Relaxed structures from a DFT study of these cases:
- an O vacancy with 2 N in place of 2 O beside it near the interface of Al2O3 on cation-terminated In0.5Ga0.5As(001)
- an O vacancy near the interface of Al2O3 on cation-terminated In0.5Ga0.5As(001)

They can include metastable forms and reference structures, such as a clean host or a free molecule. Learned potentials proposed many of the starting structures, and made any amorphous part.

A periodic cell (Al58As48Ga28H2In28N2O95, charge -2), relaxed in HSE06:
261
Lattice="11.849 0 0 0 11.7451 0 0.4268 0.5867 31.418" pbc="T T T"
O 7.623 10.398 0.025
In 0.389 0.081 0.053
Ga 9.072 3.082 0.116
In 6.503 5.532 0.074
Ga 2.606 3.258 0.23
In 11.494 6.497 0.313
In 6.112 0.058 0.395
Ga 8.879 9.184 0.664
Ga 2.902 9.204 0.847
As 4.357 4.661 1.521
As 7.623 1.76 1.658
As 10.251 4.651 1.672
As 7.52 7.395 1.728
As 1.637 1.619 1.807
As 1.572 7.469 1.822
As 10.439 10.7 1.787
As 4.436 10.635 2.001
In 5.907 3.212 3.098
In 11.886 3.167 3.14
Ga 9.006 0.307 3.207
Ga 8.882 6.033 3.244
Ga 3.112 6.059 3.184
In 6 8.928 3.248
In 11.87 9.097 3.26
Ga 2.985 0.313 3.387
As 1.686 4.604 4.612
As 7.626 10.491 4.606
As 4.445 1.75 4.721
As 10.304 1.773 4.7
As 7.513 4.586 4.683
As 10.299 7.533 4.659
As 4.353 7.558 4.712
As 1.645 10.503 4.753
In 6.036 0.194 6.126
In 0.097 6.087 6.109
Ga 8.953 9.033 6.128
In 11.888 0.268 6.174
Ga 3.032 3.191 6.158
Ga 8.922 3.177 6.176
In 5.98 6.101 6.174
Ga 3.01 9.041 6.199
As 1.663 1.729 7.619
As 7.589 1.681 7.622
As 4.388 4.636 7.631
As 10.334 4.638 7.593
As 1.648 7.557 7.622
As 7.581 7.592 7.611
As 4.421 10.505 7.606
As 10.303 10.504 7.601
Ga 3.054 0.248 9.065
Ga 8.96 0.223 9.106
In 6.001 3.165 9.095
In 11.908 3.179 9.124
Ga 3.028 6.101 9.099
Ga 8.976 6.115 9.065
In 5.981 9.037 9.127
In 11.886 9.033 9.083
As 4.415 1.703 10.546
As 7.618 4.647 10.519
As 1.667 10.512 10.476
As 10.332 1.679 10.576
As 1.647 4.678 10.566
As 4.415 7.517 10.57
As 10.324 7.551 10.558
As 7.584 10.515 10.565
Ga 2.986 9.013 11.95
Ga 3.055 3.21 11.996
Ga 8.969 3.196 12.036
Ga 8.927 9.004 12.024
In 11.976 11.956 12.029
In 6.042 0.285 12.064
In 6.06 6.075 12.079
In 11.931 6.139 12.108
As 4.355 10.486 13.33
As 1.678 1.773 13.428
As 10.36 10.442 13.413
As 7.587 1.811 13.533
As 4.419 4.632 13.499
As 10.336 4.64 13.531
As 1.647 7.666 13.547
As 7.611 7.564 13.56
Ga 3.056 11.987 14.784
Ga 9.062 12.004 14.807
In 5.878 9.073 14.892
In 12.03 3.269 15.017
Ga 3.042 6.144 14.956
In 5.883 3.165 15.14
Ga 8.988 6.059 15.09
In 11.746 8.969 15.104
As 7.673 10.503 16.104
As 1.525 10.714 16.234
As 10.426 1.645 16.341
As 4.692 1.153 16.352
As 2.024 4.479 16.396
As 7.505 4.685 16.542
As 4.459 7.58 16.499
As 10.343 7.424 16.732
Ga 2.783 9.069 17.506
Ga 8.973 3.045 17.727
In 0.594 6.016 17.858
In 6.748 6.945 17.889
Ga 8.507 8.964 17.862
In 0.333 0.554 18.022
Ga 3.399 2.049 18.12
O 1.483 7.875 18.213
In 6.734 11.624 18.242
O 1.572 2.189 18.603
O 8.088 1.693 18.722
H 9.863 3.872 18.726
O 4.512 3.282 18.972
O 2.544 10.041 19.127
N 8.464 10.301 19.246
O 3.515 5.947 19.576
O 3.747 0.952 19.669
O 0.746 4.804 19.715
Al 4.826 4.855 19.69
Al 1.164 8.734 19.706
N 5.574 10.534 19.676
O 6.198 6.034 19.76
O 11.37 9.425 19.876
O 11.472 11.887 19.934
Al 1.229 3.136 20.046
Al 3.823 10.941 20.034
Al 10.078 10.706 20.084
Al 8.282 1.773 20.458
Al 4.507 2.324 20.626
O 11.955 7.265 20.627
Al 7.08 10.065 20.577
O 11.546 2.634 20.812
O 6.561 1.891 20.904
Al 3.222 6.849 20.97
O 2.394 8.358 20.984
O 2.697 3.151 21.131
O 9.477 0.667 21.214
O 5.208 3.97 21.213
Al 0.524 5.718 21.178
O 8.686 3.33 21.34
Al 6.29 6.815 21.36
O 7.192 8.383 21.376
Al 10.992 8.533 21.444
Al 11.409 0.946 21.604
O 9.594 9.779 21.614
O 3.122 10.753 21.8
Al 10.397 3.438 21.904
Al 6.874 3.71 21.866
O 2.158 5.781 22.022
O 4.639 6.98 22.017
O 7.278 11.264 21.975
O 4.466 1.255 22.15
O 11.046 5.063 22.189
O 1.264 1.059 22.329
O 7.058 5.511 22.337
Al 6.178 0.91 22.446
Al 2.91 4.198 22.536
O 9.901 7.498 22.505
Al 2.216 9.336 22.467
Al 8.492 8.615 22.643
O 0.395 9.186 22.552
Al 2.932 0.549 22.692
Al 9.054 11.357 22.783
O 10.932 11.542 23.068
O 10.992 2.411 23.23
O 6.701 2.646 23.248
Al 10.354 6.118 23.479
O 4.182 4.807 23.599
O 1.526 3.828 23.652
Al 3.851 6.635 23.717
O 2.937 8.174 23.657
Al 1.019 2.111 23.768
O 8.842 1.076 23.907
O 8.67 9.934 23.871
Al 11.881 10.322 23.871
Al 7.424 5.962 24.006
O 7.626 7.683 23.971
O 9.065 5.186 24.238
O 1.826 10.383 24.161
O 2.807 1.434 24.268
O 6.214 12.188 24.305
Al 7.367 1.747 24.542
O 11.793 6.448 24.465
Al 10.309 1.628 24.836
Al 1.167 5.175 24.782
O 5.229 6.794 24.806
Al 2.447 9.03 25.121
O 12.091 1.439 25.197
Al 5.047 4.827 25.205
O 6.843 4.809 25.202
Al 8.215 8.915 25.23
O 2.676 5.908 25.261
O 11.089 9.583 25.272
O 6.373 9.563 25.484
O 9.54 7.566 25.63
Al 8.57 4.108 25.688
Al 3.68 1.59 25.806
O 10.247 3.315 25.767
Al 11.461 7.823 25.762
Al 6.05 11.265 25.789
O 4.596 3.171 25.921
Al 5.426 8.157 25.935
O 7.839 2.489 26.025
O 1.317 8.324 26.248
O 3.777 8.81 26.246
O 1.014 4.351 26.342
O 9.759 12.214 26.262
O 4.571 11.933 26.459
Al 10.329 10.495 26.725
Al 0.731 1.075 26.819
O 8.658 9.66 26.808
Al 2.653 5.148 26.999
O 4.572 5.454 26.951
O 2.382 1.571 27.059
Al 11.401 3.652 27.09
Al 9.48 6.587 27.08
O 11.235 6.555 27.07
O 12.117 11.203 27.082
O 8.781 4.993 27.243
O 6.63 7.517 27.151
O 6.909 12.041 27.176
Al 8.454 1.224 27.338
Al 2.662 8.146 27.622
Al 4.864 3.754 27.689
O 11.524 2.055 27.868
O 2.013 6.484 28.01
Al 7.819 8.719 28.144
O 3.108 3.869 28.183
Al 5.648 6.367 28.174
O 10.951 9.37 28.188
Al 5.4 12.272 28.294
O 4.891 2.198 28.425
O 6.314 4.63 28.45
O 4.266 7.691 28.428
O 8.825 2.618 28.508
Al 12.207 6.165 28.455
O 8.989 7.348 28.53
Al 0.406 10.427 28.623
Al 3.058 2.03 28.702
Al 8.041 4.18 28.713
O 11.739 4.478 28.688
O 2.017 9.574 28.691
O 6.42 9.712 28.789
O 9.126 11.975 28.801
O 3.725 11.953 29.059
Al 10.456 1.368 29.192
Al 10.173 8.392 29.484
Al 5.305 8.586 29.532
O 8.702 9.428 29.579
Al 7.845 10.966 29.641
O 11.579 7.138 29.707
Al 3.079 10.535 29.744
O 11.693 11.756 29.709
O 6.194 7.065 29.816
O 6.463 12.146 29.767
O 1.702 2.124 29.871
Al 0.584 3.489 30.011
O 8.307 4.676 30.441
O 10.842 2.631 30.551
O 4.227 9.451 30.586
H 4.081 3.234 30.656
O 1.438 4.61 31.056
O 10.554 8.7 31.231
O 2.167 10.831 31.212

A periodic cell (Al58As48Ga28H2In28N2O95, charge +3, net moment 1 μB), relaxed in HSE06:
261
Lattice="11.849 0 0 0 11.7451 0 0.4268 0.5867 31.418" pbc="T T T"
In 6.527 5.62 0.026
In 0.507 0.084 0.096
Ga 9.076 3.104 0.06
O 7.891 10.601 0.121
Ga 2.668 3.285 0.221
In 11.432 6.607 0.292
In 6.15 0.052 0.44
Ga 8.981 9.273 0.831
Ga 2.944 9.165 0.868
As 4.404 4.72 1.514
As 10.268 4.689 1.642
As 7.659 1.797 1.661
As 7.555 7.457 1.748
As 1.713 1.664 1.84
As 1.565 7.467 1.839
As 10.567 10.766 1.888
As 4.465 10.627 2.021
In 0.072 3.225 3.11
In 5.955 3.268 3.078
Ga 9.051 0.371 3.23
Ga 3.136 6.078 3.186
Ga 8.921 6.069 3.24
In 6.044 8.961 3.288
In 0.114 9.116 3.324
Ga 3.05 0.349 3.408
As 1.717 4.634 4.63
As 7.672 10.542 4.633
As 4.501 1.812 4.728
As 10.351 1.849 4.713
As 7.554 4.632 4.691
As 4.374 7.596 4.727
As 10.331 7.578 4.678
As 1.718 10.55 4.796
In 6.084 0.261 6.141
In 0.138 6.135 6.12
In 0.085 0.328 6.166
Ga 3.077 3.232 6.179
Ga 8.967 3.246 6.191
In 6.021 6.15 6.172
Ga 3.072 9.086 6.237
Ga 9.004 9.086 6.155
As 7.638 1.747 7.643
As 1.707 1.767 7.642
As 4.431 4.699 7.649
As 10.371 4.707 7.623
As 1.69 7.606 7.644
As 7.62 7.636 7.628
As 4.465 10.577 7.636
As 10.361 10.571 7.622
Ga 3.088 0.298 9.105
Ga 9.015 0.291 9.112
In 6.052 3.237 9.104
In 11.955 3.234 9.117
Ga 3.071 6.161 9.114
Ga 9.016 6.182 9.093
In 6.032 9.099 9.123
In 11.953 9.104 9.099
As 4.46 1.775 10.564
As 10.383 1.75 10.598
As 1.689 4.73 10.577
As 7.653 4.721 10.568
As 4.443 7.609 10.587
As 10.375 7.634 10.582
As 1.707 10.57 10.561
As 7.633 10.579 10.564
In 6.085 0.341 12.037
Ga 3.083 3.263 11.989
Ga 9.025 3.261 12.037
Ga 3.057 9.083 12.014
Ga 8.991 9.106 12.011
In 11.986 0.279 12.076
In 6.077 6.182 12.069
In 11.979 6.197 12.085
As 4.471 10.543 13.411
As 1.751 1.815 13.462
As 7.673 1.817 13.527
As 4.467 4.691 13.493
As 10.397 4.708 13.547
As 10.337 10.534 13.499
As 1.685 7.7 13.594
As 7.652 7.685 13.553
Ga 3.123 0.276 14.805
Ga 3.118 6.179 14.921
Ga 9.062 0.325 14.95
In 5.971 3.17 15
In 12.018 3.233 14.995
Ga 9.006 6.18 14.976
In 6.11 9.258 14.976
In 11.796 9.061 15.08
As 1.565 10.78 16.249
As 4.562 1.47 16.407
As 10.499 1.676 16.438
As 7.66 4.649 16.402
As 1.871 4.672 16.399
As 4.472 7.761 16.42
As 7.517 10.89 16.506
As 10.337 7.459 16.71
Ga 2.73 9.111 17.518
Ga 8.946 9.279 17.605
Ga 3.121 2.915 17.674
In 6.217 6.349 17.67
Ga 9.09 3.118 17.799
In 0.467 0.601 18.092
In 0.519 6.071 18.109
O 1.466 7.91 18.216
In 6.018 0.584 18.541
O 1.614 2.285 18.639
O 8.062 1.861 18.7
H 9.918 4.066 18.735
O 4.414 3.354 18.93
O 2.534 10.03 19.156
N 8.625 10.135 19.237
O 3.958 0.825 19.62
O 3.489 5.92 19.611
O 6.159 6.008 19.734
Al 1.167 8.75 19.731
O 0.731 4.803 19.8
Al 4.779 4.811 19.825
N 5.573 10.482 19.762
O 11.404 9.465 19.901
O 11.589 11.941 19.987
Al 1.217 3.137 20.119
Al 3.718 10.902 20.14
Al 10.2 10.802 20.168
Al 8.229 1.741 20.436
O 11.894 7.218 20.531
O 6.467 1.441 20.633
Al 4.396 2.252 20.621
Al 7.202 10.005 20.586
O 11.519 2.655 20.838
Al 3.157 6.807 21.018
O 2.357 8.328 20.998
O 9.439 0.596 21.114
O 2.737 3.16 21.144
O 5.364 3.785 21.138
O 8.62 3.287 21.334
Al 0.436 5.716 21.267
O 7.191 8.335 21.297
Al 6.25 6.818 21.356
Al 10.949 8.485 21.414
O 9.495 9.712 21.487
Al 11.447 0.99 21.684
O 3.07 10.707 21.835
Al 10.349 3.425 21.945
Al 6.934 3.81 21.968
O 4.603 6.917 22.003
O 7.261 11.147 21.967
O 2.085 5.753 22.055
O 4.411 1.193 22.163
O 10.954 5.057 22.243
Al 6.127 0.79 22.405
O 1.293 1.087 22.359
O 7 5.548 22.363
O 9.877 7.468 22.473
Al 2.164 9.277 22.51
Al 2.819 4.167 22.608
Al 8.468 8.558 22.629
O 0.346 9.086 22.555
Al 2.909 0.479 22.8
Al 9.052 11.316 22.774
O 10.939 11.435 22.921
O 6.742 2.461 23.05
O 10.955 2.329 23.21
O 4.17 4.733 23.567
Al 10.244 6.134 23.566
O 1.451 3.798 23.68
O 2.926 8.13 23.661
Al 1.027 2.072 23.844
Al 3.818 6.577 23.777
O 8.722 9.884 23.817
O 8.87 1.002 23.869
O 7.592 7.69 23.929
Al 11.834 10.258 23.86
Al 7.225 6.006 24.096
O 1.792 10.332 24.129
O 8.931 5.188 24.241
O 2.778 1.38 24.339
O 6.205 12.119 24.276
Al 7.372 1.667 24.465
O 11.744 6.427 24.477
O 5.292 6.743 24.74
Al 1.119 5.171 24.815
Al 10.254 1.645 24.907
Al 2.425 8.987 25.135
O 12.041 1.388 25.209
Al 4.976 4.685 25.222
O 6.75 4.679 25.151
O 2.668 5.875 25.212
Al 8.2 8.914 25.2
O 11.059 9.574 25.279
O 6.373 9.525 25.418
O 9.507 7.544 25.568
Al 8.522 4.103 25.69
O 10.246 3.348 25.777
Al 11.42 7.807 25.775
Al 6.073 11.219 25.809
Al 3.684 1.487 25.877
O 7.879 2.445 25.9
O 4.571 3.064 25.935
Al 5.419 8.134 25.909
O 1.278 8.296 26.247
O 3.755 8.714 26.236
O 9.735 12.221 26.273
O 1.016 4.319 26.354
O 4.57 11.819 26.465
Al 10.292 10.502 26.737
Al 0.724 1.033 26.83
O 8.616 9.67 26.765
O 4.515 5.367 26.909
Al 2.624 5.079 27.049
O 2.375 1.483 27.1
Al 11.395 3.651 27.12
Al 9.385 6.626 27.076
O 11.149 6.553 27.082
O 6.583 7.437 27.085
O 12.089 11.171 27.1
O 8.669 5.039 27.217
O 6.936 12.036 27.173
Al 8.442 1.27 27.347
Al 2.626 8.072 27.628
Al 4.843 3.666 27.724
O 11.538 2.043 27.87
O 1.93 6.431 27.993
Al 5.586 6.331 28.15
Al 7.645 8.805 28.088
O 3.099 3.787 28.215
O 10.854 9.411 28.216
Al 5.437 12.11 28.337
O 4.907 2.081 28.418
O 8.62 2.672 28.446
O 4.176 7.544 28.446
O 6.219 4.625 28.486
Al 12.122 6.178 28.474
O 8.877 7.434 28.494
O 6.087 9.677 28.469
Al 0.397 10.366 28.628
Al 3.08 1.928 28.739
Al 7.951 4.229 28.708
O 11.733 4.471 28.709
O 1.994 9.506 28.703
O 9.257 12.068 28.822
O 3.733 11.883 29.107
Al 10.659 1.294 29.255
Al 10.017 8.45 29.474
Al 5.212 8.551 29.456
O 8.477 9.495 29.541
O 11.462 7.167 29.703
O 6.207 7.106 29.759
Al 3.058 10.467 29.766
Al 8.091 11.155 29.778
O 11.798 11.701 29.755
O 6.534 12.025 29.817
O 1.714 2.091 29.906
Al 0.631 3.496 30.025
O 8.302 4.731 30.427
O 10.873 2.629 30.542
O 4.205 9.378 30.601
H 4.145 3.227 30.675
O 1.486 4.599 31.073
O 10.475 8.792 31.194
O 2.189 10.784 31.258
